Compound  Space group  Functional  Result
C₁₂H₁₁N₃O₄  P2₁, #4  r2SCAN+rVV10 shifted to the HSE06 gap  refractive index at 589 nm nearly normal to the bc plane 1.65; real part of the refractive index for E ∥ b at 589 nm 1.97; n(589 nm) at 4° from c 2.03
Br₆CsPuY  P3̄1c, #163  r2SCAN+rVV10 shifted to the HSE06 gap  n(E ⊥ c) at 589 nm 1.24; RI at 589 nm (along c) 1.77
C₁₂H₂₂Er₂O₂₃  P1, #1  r2SCAN+rVV10 shifted to the HSE06 gap  n(589 nm) at 22° from c 1.58; refractive index n at 35° from [010] (λ = 589 nm) 1.62; refractive index n at 43° from [100] (λ = 589 nm) 1.63
LiPaBr4  C2/m  r2SCAN+rVV10 shifted to the HSE06 gap  real part of the refractive index for E ∥ b at 589 nm 0.93; refractive index n at 52° from [100] (λ = 589 nm) 1.94; n(589 nm) at 25° from c 2.03
C₁₅H₁₂CdN₄O₄  P1̄, #2  r2SCAN+rVV10 shifted to the HSE06 gap  refractive index n at 20° from [100] (λ = 589 nm) 1.70; refractive index n at 32° from [010] (λ = 589 nm) 1.82; n(589 nm) at 60° from c 1.88
RbYBe2Cl8  R-3  r2SCAN+rVV10 shifted to the HSE06 gap  n(E ⊥ c) at 589 nm 1.75; RI at 589 nm (along c) 1.76
KLiSe₃Ti  C2/c, #15  r2SCAN+rVV10 shifted to the HSE06 gap  refractive index n at 43° from [100] (λ = 589 nm) 2.38; real part of the refractive index for E ∥ b at 589 nm 3.23; n(589 nm) at 30° from c 3.69
NbOF3  P-1  r2SCAN+rVV10 shifted to the HSE06 gap  refractive index n at 22° from [100] (λ = 589 nm) 1.63; n(589 nm) at 33° from c 1.70; refractive index n at 47° from [010] (λ = 589 nm) 1.73
LiO₃Ta  P1̄, #2  r2SCAN shifted to the HSE06 gap  refractive index n at 24° from [010] (λ = 589 nm) 1.86; refractive index n at 25° from [100] (λ = 589 nm) 1.97; n(589 nm) at 4° from c 1.99
NaUO3Cl  P21/m  r2SCAN shifted to the HSE06 gap with spin–orbit coupling  n(589 nm) at 4° from c 1.89; refractive index at 589 nm nearly normal to the bc plane 1.91; real part of the refractive index for E ∥ b at 589 nm 2.03
CrF₆Hg₃O₂  C2/m, #12  r2SCAN+U+rVV10 shifted to the HSE06 gap  RI at 589 nm (along c) 1.78; refractive index n at 9° from [010] (λ = 589 nm) 1.97; refractive index at 589 nm nearly normal to the bc plane 2.03
C₇H₂Cl₃N  P2₁/c, #14  r2SCAN+rVV10 shifted to the HSE06 gap  refractive index n at 45° from [100] (λ = 589 nm) 1.55; real part of the refractive index for E ∥ b at 589 nm 1.96; n(589 nm) at 37° from c 2.18
C₁₂H₂₂ClNO₄  P2₁, #4  r2SCAN+rVV10 shifted to the HSE06 gap  refractive index at 589 nm for light polarized nearly perpendicular to the ab plane 1.59; real part of the refractive index for E ∥ b at 589 nm 1.62; refractive index n at 4° from [100] (λ = 589 nm) 1.63
C₈H₅BrO₄  P1̄, #2  r2SCAN+rVV10 shifted to the HSE06 gap  refractive index n at 46° from [100] (λ = 589 nm) 1.55; n(589 nm) at 36° from c 2.00; refractive index n at 46° from [010] (λ = 589 nm) 2.07
Bi₂Cl₇Fr  Cmmm, #65  r2SCAN shifted to the HSE06 gap with spin–orbit coupling  n_a(589 nm) 2.35; real part of the refractive index for E ∥ b at 589 nm 2.52; RI at 589 nm (along c) 3.12
Cu₄F₁₂KLi₃  C2/m, #12  r2SCAN shifted to the HSE06 gap  refractive index n at 62° from [100] (λ = 589 nm) 1.53; real part of the refractive index for E ∥ b at 589 nm 1.58; n(589 nm) at 18° from c 1.60